DFT results

With hybrid DFT (HSE06), we obtain for InAlF4 (space group P4/mbm) a calculated smallest direct gap of 4.13 eV, a calculated Eg^SOC of 3.74 eV, a density of 4.25 g/cm3 and an energy relative to competing phases of 44 meV per atom. Calculations on CsSc4Zr2N7 (cesium scandium zirconium nitride) (space group R-3m, no. 166) with DFT (r2SCAN) yield an E_f of -1.8 eV/atom. Calculations on a (211)-oriented zinc-blende CdTe surface (space group F-43m, no. 216) with r2SCAN+rVV10 yield a surface formation energy of 0.5 J/m^2. With DFT-PBEsol, we obtain for BiCu2O4 (bismuth copper oxide) (space group I41/a, no. 88) (remark: the magnetic order is undecided) a highest magnetic moment on any atom of 0.11 μ_B, a saturation magnetization of 0.06 T, an absolute spin polarisation at the Fermi level of 43 % and an energy change from FM to the most stable non-FM ordering of 2 meV per magnetic atom. Calculations on RhIrB2 (rhodium iridium boride) (space group P-6m2, no. 187) with DFT (r2SCAN) yield an E_f of -0.3 eV/atom. With r2SCAN+rVV10, we obtain for CuAsF6 (space group R-3, no. 148) a magnetization M of 0.0 μB per atom. Calculations on La2SnO2Cl (space group P4/nmm, no. 129) with r2SCAN+rVV10 yield a bulk modulus B0 of 75 GPa. Calculations on the (100) face of Mn2Rh3Bi intermetallic (space group P4/nmm, no. 129) with DFT (r2SCAN) yield an electron work function of 4.4 eV. With DFT (r2SCAN), we obtain for BaRu2As2 (barium ruthenium arsenide) (space group Fddd, no. 70) a bulk modulus B0 of 109 GPa. With DFT (r2SCAN), we obtain for TiNi2Pt10Zn3 (space group P4/mmm) a magnetization M of 0.0 μB per atom. With DFT (r2SCAN), we obtain for the (114) face of Hf2RuPdAs2 (hafnium ruthenium palladium arsenide) (space group I-42d, no. 122) (remark: may be polar) a surface formation energy of 1.9 J/m^2. Calculations on the (001) surface of TaWN (space group P4/nmm) with DFT (r2SCAN) yield a surface formation energy of 1.5 J/m^2. Calculations on BeAl2O4 (beryllium aluminum oxide) (space group Pnma, no. 62) with r2SCAN+rVV10 yield a magnetization M of 0.0 μB per atom. Calculations on NaReO4 (sodium rhenium oxide) (space group I41/a, no. 88) with DFT (r2SCAN) yield a magnetization M of 0.0 μB per atom. With hybrid DFT (HSE06), we obtain for CsIr(SO4)2 (space group R-3, no. 148) a calculated smallest direct gap of 4.38 eV, a calculated Eg^SOC of 4.29 eV, a density of 4.69 g/cm3 and an energy relative to competing phases of -29 meV per atom. Calculations on Ge2WN4 (space group P63/mmc) with r2SCAN+rVV10 yield an E_f of -0.4 eV/atom.